{"compound": "Nb3V4W2", "space_group": "P-3m1", "method": "DFT (r2SCAN)", "average net Bader charge per Nb atom [e]": 0.19, "average net Bader charge per V atom [e]": 0.48, "average net Bader charge per W atom [e]": -1.25}
{"compound": "Rb3Li2UBr9", "space_group": "P-3m1", "method": "r2SCAN+U", "E_hull [meV atom⁻¹]": 31, "calculated density [g/cm³]": 4.02}